When FeNi8Si2 in Immm is calculated with r²SCAN, the net magnetic moment μ is 0.00 Bohr magnetons per atom.
We ran r²SCAN on BaMg4Pd2 in P4_2/mnm and found that its Ba 5d PDOS at EF (states/eV/Ba atom) is 0.66 and its Pd 4d PDOS at EF (states/eV/Pd atom) is 0.10.
When Hf3PtCu2Zn3 in P-62m is calculated with r²SCAN, the number of 3d electrons per zinc atom in filled states is 9.9 and the zinc 3d band centre (filled states only, Fermi level at zero) is -7.30 eV.
We ran r²SCAN on Ca5AgGa2 in I4/mcm and found that its Ca 3d PDOS at EF (states/eV/Ca atom) is 0.50, its Ag 4d PDOS at EF (states/eV/Ag atom) is 0.018, its Ga 4s PDOS at EF (states/eV/Ga atom) is 0.017 and its Ga 4p PDOS at EF (states/eV/Ga atom) is 0.95.
When Na3B20 in Cmmm is calculated with r²SCAN, the imaginary part of the dielectric constant due to interband transitions at 3 eV is 0.60 and the imaginary part of the dielectric constant due to interband transitions at 5 eV is 9.0.
We ran r²SCAN on Sc2Pt2CuZn in Ibam and found that its electric field gradient (EFG) Vzz at scandium nuclei is 1.28 ×10²¹ V/m², its EFG asymmetry parameter η at the Sc site is 0.02, its magnitude of the Sc quadrupole coupling constant is 6.81 MHz, its highest ν_NQR(Sc) is 1.46 MHz, its electric field gradient (EFG) Vzz at copper nuclei is 1.32 ×10²¹ V/m² and its EFG asymmetry parameter η at the Cu site is 0.74.
We ran r2SCAN+rVV10 on C12H18 in R-3 and found that its number of 2p electrons per carbon atom in filled states is 3.2, its DOS-weighted average of E − E_VBM over occupied C 2p states is -5.11 eV, its number of 1s electrons per hydrogen atom in filled states is 0.7 and its DOS-weighted average of E − E_VBM over occupied H 1s states is -5.12 eV.
We ran r²SCAN on Ba2In2Ge2As in C2/m and found that its electric field gradient (EFG) Vzz at barium nuclei is 5.49 ×10²¹ V/m², its EFG asymmetry parameter η at the Ba site is 0.45, its magnitude of the Ba quadrupole coupling constant is 31.3 MHz, its highest ν_NQR(Ba) is 16.2 MHz, its electric field gradient (EFG) Vzz at indium nuclei is -10.0 ×10²¹ V/m² and its EFG asymmetry parameter η at the In site is 0.10.